Calculated properties

We ran LDA on KNaSbNbO6 [F-43m] and found that its formation energy from the elements is -2.36 eV/atom.

We ran MACE-MPA-0 (machine-learned potential) on L12 Ir3Ta and found that its formation energy from the elements is -0.68 eV/atom.

We ran PBEsol on Ni7PdGe4Si4 [#6] and found that its formation energy from the elements is -0.47 eV/atom.

We ran PET-OMAD-S (machine-learned potential) on PbSnSe2 (lead tin selenide) [#166] and found that its formation energy from the elements is -0.48 eV/atom.

We ran PET-MAD-S 1.6 (machine-learned potential) on Al4Sb3As [#215] and found that its formation energy from the elements is -0.33 eV/atom.

We ran PBE+D3(BJ) on a sheet of SnCuO2 [P4mm] (1 layer) and found that its formation energy from the elements is -0.71 eV/atom.

We ran optB88-vdW on WMoSe4 (tungsten molybdenum selenide) [#51] (remark: doubtful: it includes the strain energy of another functional's geometry) and found that its formation energy from the elements is -0.60 eV/atom.

We ran PBE+D3 on In3GaSeS3 [Pm] (remark: doubtful: it includes the strain energy of another functional's geometry) and found that its formation energy from the elements is -0.59 eV/atom.

When Al5P4As [R3m] is calculated with r2SCAN (remark: doubtful: it includes the strain energy of another functional's geometry), the formation energy from the elements is -0.72 eV/atom.

When Al3P2As [#156] is calculated with PBE+D3 (remark: doubtful: it includes the strain energy of another functional's geometry), the formation energy from the elements is -0.59 eV/atom.

When AlGa2N3 (aluminum gallium nitride) [#44] is calculated with SevenNet-l3i5 (machine-learned potential), the formation energy from the elements is -0.82 eV/atom.

We ran PBEsol on a sheet of W2MoReSe8 and found that its formation energy from the elements is -0.48 eV/atom.

We ran PBEsol on ScNbGa2Sb2 (scandium niobium gallium antimonide) [#38] and found that its formation energy from the elements is -0.37 eV/atom.

When ZrHfSiGeO8 [#3] is calculated with PBE, the formation energy from the elements is -2.63 eV/atom.

We ran PBE on TaNb2C3 (tantalum niobium carbide) [#164] (remark: doubtful: it includes the strain energy of another functional's geometry) and found that its formation energy from the elements is -0.65 eV/atom.

When BaSrTi2Te6 [P-6m2] is calculated with LAK (remark: doubtful: it includes the strain energy of another functional's geometry), the formation energy from the elements is -1.01 eV/atom.

We ran PBE on PtPdSi2 [Pmc21] and found that its formation energy from the elements is -0.59 eV/atom.

We ran LDA on an ultrathin sheet of GeBiSbTe4 [#11] (1L) (remark: doubtful: it includes the strain energy of another functional's geometry) and found that its formation energy from the elements is -0.09 eV/atom.

When Mg3Se2S [#36] is calculated with PBEsol, the formation energy from the elements is -1.29 eV/atom.

When MgZn2O3 (magnesium zinc oxide) [#157] is calculated with PBEsol, the formation energy from the elements is -1.90 eV/atom.

When HfWMo2SeTe7 [Pm] is calculated with PBE (remark: doubtful: it includes the strain energy of another functional's geometry), the formation energy from the elements is -0.32 eV/atom.

When NaBaP [P-62m] is calculated with PBE+D3(BJ), the formation energy from the elements is -0.83 eV/atom.

When Sn3ZnO4 [I4mm] is calculated with MACE-MPA-0+D3(BJ) (machine-learned potential), the formation energy from the elements is -1.39 eV/atom.

When an ultrathin sheet of 3R-MoS2 (1L) is calculated with PBE+D3(BJ), the formation energy from the elements is -0.91 eV/atom.